Calculated properties

## gaseous singlet Ir(OOH)(cod), cod: 1,5-cyclooctadiene
ωB97X-D3(BJ) results
remark: a species has a lower, rearranged form; a species is a high-lying singlet, not what would really form
electric dipole moment: 2.40 D

## Ru occupying Al sites at the coincidence-lattice interface of Al₃Sc(111) against N-terminated TaN(0001) (WC structure), 0.87 nm² of interface per solute atom, surface cell ratio 1:4, relative rotation 0°, residual TaN strain -1.6% / -1.6%
r2SCAN results
remark: not checked against measurements; an idealized interface, with no sites tried inside the TaN
E_seg at the most stable segregation site, relative to a substitutional site in bulk Al₃Sc (negative if bound): -0.22 eV

## the reaction CH3C(CH)N* → CH3CN* + CH* on Ni/Si-terminated NiSi(010) (axes b < a < c)
optB88-vdW//rev-vdW-DF2 results
remark: not checked against measurements
ΔrE for separately adsorbed species: 0.05 eV

## a-GaZnO (Ga:Zn = 5:1), O atom (bonded to 2 Ga and 1 Zn; 3.85 Å from the defect) at two interstitial H from a split H2 (charge 0; as one H on metal and a hydroxyl; the metals nearest to either H are Ga at 1.6 Å, Ga at 2.4 Å, Ga at 2.5 Å, Zn at 2.8 Å and Ga at 3.0 Å)
LAK on r2SCAN geometries results
remark: such values missed their lab check; a learned potential made the glass
¹⁷O quadrupole coupling constant (C_Q): 5.17 MHz

## LaF₃ in its bulk form (space group P-3c1), etch reaction LaF3(s) + 2 H2O(g) → LaF(OH)2(g) + 2 HF(g)
ωB97M-V//r2SCAN+rVV10 results
remark: only r2SCAN+rVV10 has a lab check's verdict
energy of the overall reaction per atom removed: 6.10 eV

## adsorbate-free (101̄0) surface of wurtzite-type ZnO, reaction WF5* → WF4* + F* (further dissociation; following WF6 → WF5* + F*; the grafted W is bonded to one O of the surface), 1.34 nm² supercell
r2SCAN+rVV10 results
remark: not checked against measurements
activation barrier relative to an intermediate: 0.61 eV
activation energy of the reverse reaction starting from an intermediate: 0.54 eV

## initially bare tetragonal SrTiO3(001), SrO-ended, after replacing 5.0 O per nm² by S, 1.21 nm² cell
r2SCAN+rVV10 results
Q_Bader (mean, before modification) of surface Sr that ends up bonded to 3 added S: 1.61 e
q_Sr from Bader analysis, averaged over surface Sr with 3 bonded added S, after modification: 1.55 e
average initial length of the Sr–O back bonds left unbroken by the modification, for surface Sr atoms that bond to 3 added S: 2.650 Å
average length of the unbroken Sr–O back bonds after surface modification, for surface Sr atoms with 3 added S attached: 2.720 Å

## amorphous In-Ga-Zn oxide (In:Ga:Zn = 2:1:2), O atom (bonded to 1 In and 2 Zn at 1.92 to 2.05 Å), defect-free, quenched sample 7
r2SCAN results
remark: such values missed their lab check; a learned potential made the glass
¹⁷O quadrupole coupling constant (C_Q): 5.08 MHz
quadrupole asymmetry parameter η: 0.84

## the aqueous cleavage of the Ge-O bond of GeH(SiH3)2-OH (a cluster model of SiGe) by H3PO4, 3 further explicit waters, etchant at 1 mol/L, associative path
ωB97M-V/SMD//B3LYP-D4 results
remark: this method missed its lab check
gas-phase electronic contribution to ΔG‡ at 25 °C: -65.3 kJ mol⁻¹
implicit-solvent correction to the activation free energy at 25 °C: 50.0 kJ mol⁻¹
contribution of the zero-point energy change to the free energy of activation at 25 °C: 1.4 kJ mol⁻¹
ΔH_therm contribution to ΔG‡(25 °C): -0.2 kJ mol⁻¹
entropic contribution (−TΔS‡) to the Gibbs free energy of activation at 25 °C: 55.0 kJ mol⁻¹

## rhombohedral lanthanum aluminium oxide, Ca_La–Si_Al center, charge 0, atom: Si with 6 O at 1.79 to 1.83 Å, part of the defect
r2SCAN ΔSCF results
remark: such values missed their lab check; the frozen core may make Si's shifts 10 to 20% too large
Si 2p core-level shift with respect to Si_Al in the +1 charge state: -0.12 eV
initial-state term of ΔEB(Si 2p) (reference: Si on the Al site, defect charge +1): -0.13 eV
final-state screening term in ΔEB(Si 2p) relative to Si_Al(q = +1): 0.01 eV

## amorphous In-Ga-Zn oxide (In:Ga:Zn = 1:4:1), In atom (bonded to 6 O at 2.04 to 2.61 Å), defect-free, quenched sample 6
r2SCAN results
remark: such values missed their lab check, which had only other elements; a learned potential made the glass
¹¹⁵In nuclear quadrupole coupling constant (C_Q): 239 MHz
quadrupole asymmetry parameter η: 0.80

## the reaction CoCp2* → Co(Cp)* + (Cp)* on Co/Si-terminated CoSi(100) precovered with 20.5 Co per nm², 1.56 nm² cell
harmonic transition-state theory on optB88-vdW//rev-vdW-DF2 results
remark: the same calculation in rev-vdW-DF2 missed its lab check on clean surfaces' barriers; it may split as it lands; the path may rise further; only an estimate, as no saddle converged; may be too fast, as any rise to the separated fragments isn't counted
log10(k1/s⁻¹), forward step, T = 200 °C: 2.9
log10(k1/s⁻¹), forward step, T = 300 °C: 4.6
log10(k1/s⁻¹), forward step, T = 400 °C: 5.8

## a-HfO₂/a-SiO₂ stack, Hf atom (bonded to 5 O at 1.93 to 2.36 Å; 4.0 Å from the defect's centre; 0.7 Å into the amorphous HfO2 from the interface) at an O vacancy with added H (charge +3; 0.9 Å into the amorphous HfO2 from the interface) in a stack
r2SCAN ΔSCF on HSE06 geometries results
remark: atoms' shifts narrowly missed their lab check; one small model of the interface; includes a wider rearrangement of the stack; atoms move off their sites; the passivant doesn't stay bonded at the defect; the frozen core made Hf's shifts 21% too large in test molecules
defect-induced shift in the Hf 4f binding energy of the same atom: 1.02 eV

## aqueous [TaO(OH)₄(H₂O)]⁻ + C₂H₆O₂ ⇌ [Ta(C₂H₄O₂)(OH)₄]⁻ + 2 H₂O, ligand, in any protonation state: ethylene glycol
DLPNO-CCSD(T)/CBS//B3LYP-D4 plus ωB97M-V/SMD solvation with no outer waters results
remark: not checked against measurements, and ωB97M-V/SMD's mean absolute error on binding constants is 9.3 log units
log K value for the reaction at 25 °C: 2.4

## clean (111) surface of iridium, N atom (in C9H17N2Zr; bonded to 2 C and Zr, and to Ir of the surface; one of 2 alike) of reacted ZrCp(NMe2)3 (split into C9H17N2Zr (on Ir) and C2H6N (on Ir)), adsorbate coverage of 0.98 per nm²
r2SCAN ΔSCF on r2SCAN+rVV10 geometries results
remark: not checked against measurements; other products may be lower
core-level N 1s binding-energy shift (relative to N bonded to 2 C and Zr in gaseous ZrCp(NMe2)3, a mean over 3 such atoms, after adding the adsorbate-free surface's work function): 1.41 eV
initial-state part of the N 1s shift (relative to N bonded to 2 C and Zr in gaseous ZrCp(NMe2)3, a mean over 3 such atoms, after adding the adsorbate-free surface's work function): 3.71 eV
final-state (screening) part of the N 1s shift (relative to N bonded to 2 C and Zr in gaseous ZrCp(NMe2)3, a mean over 3 such atoms, after adding the adsorbate-free surface's work function): -2.30 eV

## CH₃O overlayer on the Al/Cu-terminated η2-CuAl(001) surface, indexed with b < c < a, supercell area of 1.23 nm²
rev-vdW-DF2 results
remark: the surface itself rearranges; at best metastable in rev-vdW-DF2; may be far too high, as forms that rebuild the surface were set aside
electron work function at a surface coverage of 8.1 nm⁻²: 2.76 eV
q_Bader per adsorbate (average, 8.1 nm⁻²): -0.91 e